{"compound": "MnNb2S6", "space_group": "C2/m", "method": "r2SCAN+rVV10", "bulk-to-shear modulus ratio": 1.53, "longitudinal speed of sound [km/s]": 4.52, "transverse acoustic velocity [km/s]": 2.67, "mean acoustic wave velocity [km/s]": 2.96, "Debye characteristic temperature [K]": 328, "amorphous limit of the lattice thermal conductivity [W m⁻¹ K⁻¹]": 0.76}